Simulation summary

Calculations on Hf2Ag3LiBa4S10 (space group #1) with HSE06 (remark: doubtful: it includes the strain energy of another functional's geometry) yield an energy of mixing ΔE_mix (reference states: Ba2Li2HfS5 and Ba2Ag2HfS5, both in space group C2/m) of -1.241 meV per atom.

Calculations on Ba2LiAgHfS5 (space group P-1) with PBEsol (remark: doubtful: the cell and its end members may not have kept one structure) yield an energy of mixing ΔE_mix (reference states: Ba2Li2HfS5 and Ba2Ag2HfS5, both in space group C2/m) of -1.920 meV per atom.